First-principles data

We ran r2SCAN+rVV10 on F2 adsorbed on Ge(100)-(2×1), with one H on each dimer atom (coverage 0.78 per nm², reacted: split into HF (with H from the surface, unbound) and F (on Ge), 1 F-F bond opened) and found that its shortest F-Ge bond length between adsorbate and surface is 1.81 Å and its shortest F-H bond length between adsorbate and surface is 0.95 Å.